First-principles data

With PBE+D3(BJ), we obtain for tetragonal CuIn$_2$SbS$_2$ in I$\bar{4}$m2, no. 119 a computed E$_{gap}$ of 0.00 eV.

With LDA, we obtain for cubic TiNbCo$_4$ in F$\bar{4}$3m, no. 216 a computed E$_{gap}$ of 0.00 eV.